First-principles data

Formula, Symmetry, Theory, Result
potassium silver protactinium selenide (K2Ag2PaSe4), C2/m, r2SCAN+rVV10, atomic volume 26.7 Å³/atom
SiHTe, C2/m, r2SCAN+rVV10 shifted to the HSE06 gap, "computed optical absorption onset relative to Eg 0.26 eV; direct optical absorption onset E_onset at 10 μm⁻¹ 3.40 eV; direct contribution to the absorption coefficient at 589 nm 0.00 per μm; ideal solar cell efficiency η (thickness L = 0.5 μm, direct absorption) 7.3 %"